Simulation summary

| formula | space group | system | functional | remark | result |
|---|---|---|---|---|---|
| LaAu6Si2 | P4/mmm | - | r²SCAN | - | average DOS within approximately ±0.4 eV of the Fermi level 0.339 states/eV per atom |
| β1-Cu3Al | Fm-3m | Sb substituting for Al, 1 in 8 | HSE06 | - | average DOS within approximately ±0.4 eV of the Fermi level 0.227 states/eV per atom |
| TiWN<sub>2</sub> | P3m1 | Ti<sub>W</sub><sup>0</sup> center (site 1 of 2), periodic cell with 32 atoms | r²SCAN | - | average DOS within approximately ±0.4 eV of the Fermi level 0.527 states/eV per atom |
| MnRhCoGa | F-43m | Fe substituting for Mn, 1 in 8 | r²SCAN | - | average DOS within approximately ±0.4 eV of the Fermi level 0.601 states/eV per atom; DOS spin polarization near E<sub>F</sub> -2.09 %; total spin magnetic moment of the cell 36.79 μ_B; largest local magnetic moment (spin contribution) 3.514 μ_B |
| AuIn2 | Fm-3m | - | HSEsol | doubtful | average DOS within approximately ±0.4 eV of the Fermi level 0.266 states/eV per atom |
| Pt<sub>2</sub>Au<sub>2</sub>Cu<sub>3</sub> | P-1 | Cu<sub>Au</sub><sup>0</sup> center, periodic cell with 28 atoms | r²SCAN | - | average DOS within approximately ±0.4 eV of the Fermi level 0.408 states/eV per atom |
| Hf<sub>2</sub>BN | Cmcm | - | MVS | - | average DOS within approximately ±0.4 eV of the Fermi level 0.281 states/eV per atom |
| NbRh | P4/mmm | - | N12 | - | average DOS within approximately ±0.4 eV of the Fermi level 0.909 states/eV per atom |